Computed values

Compound & Symmetry & System & Functional & Remark & Result \\
\hline
KAuCdS2 & P2/c & (010) surface, 16.0 Å film & vdW-DF-C09 & - & E$_{vac}$ − E$_{CBM}$ 2.8 eV \\
Fe2 Ge2 Y1 & I4/mmm, #139 & (100) slab, 5.9 Å film & HISS & - & magnetic moment per atom 1.0 μB/atom \\
Au5 Hf1 & C2/m, #12 & (100) slab, 13.2 Å film & DFT-LDA & - & vacuum work function 4.9 eV \\
B2 Fe2 La3 N3 & I4/mmm, #139 & - & GGA-PBEsol & - & ΔE$_{f}$ -1.0 eV atom⁻¹ \\
kesterite-type Cu$_{2}$ZnSnSe$_{4}$ & - & I$_{\mathrm{Se}}$, 1 in 20 & MACE-MPA-0 (machine-learned potential) & - & substitution energy 0.5 eV \\
Co1 Ga3 Zr2 & - & (10-10) film, about 9 Å thick (on the ordered crystal's own axes) & GGA-PBEsol & - & lattice constant a 5.186 angstrom; unit-cell parameter b 8.040 angstrom; nearest-neighbor distance averaged over all atoms 2.635 angstrom; vertical height h between the lowest and highest atoms 7.761 angstrom \\
Ge2 Mo1 Si4 Ti2 & C222, #21 & (001) slab, 13.1 Å film & HSEsol & - & average DOS within approximately ±0.2 eV of the Fermi level 0.512 states/eV per atom \\
S2 Te1 Zn3 & P3m1, #156 & - & r2SCAN+rVV10+SOC & - & computed bandgap 0.4 eV \\
Cu2 Pu1 Si2 & I4/mmm, #139 & (100) slab, 5.9 Å film & HSE & not the ground state & magnetic moment per atom 1.1 μB/atom \\
Co8 V1 & I4/mmm, #139 & (110) slab, 5.2 Å film & GGA-PBEsol & doubtful & vacuum work function 4.8 eV \\
S4 Sn1 Te1 & P2/m, #10 & sheet, 2 layers & r2SCAN+D3(BJ)-ATM & - & energy of cleavage 0.2 J/m^2 \\
Mo2 O9 Zn3 & P2$_{1}$/m, #11 & Hf$_{\mathrm{Mo}}$ (site 2 of 2), 1 in 4 & GGA-PBEsol & doubtful: the cell isn't fully relaxed & computed largest eigenvalue gap in the neighborhood of the Fermi level 2.894 eV; computed HOMO-LUMO gap 0.000 eV \\
Ga1 Nb1 & I4$_{1}$/amd, #141 & (101) slab, 10.7 Å film & GGA-PBEsol & - & surface energy γ 2.5 J/m^2 \\
LaAuSn & P63mc & (11-20) surface, 4.8 Å film & r²SCAN & doubtful: the gap is so narrow that the bands may be crossed or inverted & computed bandgap 0.1 eV \\
B4 Co1 Fe1 Ni6 & Amm2, #38 & - & GGA-PBEsol & - & ΔE$_{f}$ -0.3 eV atom⁻¹ \\
Gd1 Ge1 Sc1 & I4/mmm, #139 & (100) slab, 4.2 Å film & HSE12s & - & computed bandgap 0.0 eV \\
Ag1 In1 Zr6 & Pm$\bar{3}$, #200 & Ga$_{\mathrm{In}}$, 1 in 4 & HSE & - & average DOS within approximately ±0.4 eV of the Fermi level 0.731 states/eV per atom \\
As1 P1 & P2$_{1}$/m, #11 & Mg$_{\mathrm{As}}$, 1 in 16 & r2SCAN+D3(BJ) & - & lattice constant a 4.283 angstrom; unit-cell parameter b 3.417 angstrom; lattice parameter c 6.001 angstrom; ⟨d$_{NN}$⟩ (dopant site, 3-fold coordination) 2.633 angstrom; per-atom volume change ΔV/V$_{0}$ -5.205 % \\
Ga4AsSb3 & P-4m2 & - & r²SCAN & - & lattice constant a 4.262 angstrom; lattice parameter c 12.01 angstrom \\
Bi1 Mg1 Zn1 & - & sheet & r²SCAN & - & lattice constant a 4.743 angstrom; vertical height h between the lowest and highest atoms 4.657 angstrom \\
MnAl2 & Fddd & (010) surface, 3.9 Å film & r²SCAN & doubtful & vacuum work function 4.4 eV \\
LaNi4In6 & I-42m & (001) surface, 14.2 Å film & r²SCAN & - & surface energy γ 1.3 J/m^2 \\
LaAuBi & P63/mmc & neutral Au vacancy, 36-atom cell, from the pure elements & r²SCAN & - & E$_{f}$ 0.8 eV \\
Au3In4 & I-43d & neutral In-on-Au antisite, 28-atom cell & rMS-RPBEl & - & average DOS within approximately ±0.4 eV of the Fermi level 0.337 states/eV per atom \\